Computed values

| formula | symmetry | functional | remark | highest zone-center phonon [cm⁻¹] |
|---|---|---|---|---|
| Ga₃PAsSb | #156 | SevenNet-l3i5 (machine-learned potential) | without LO-TO splitting | 318 |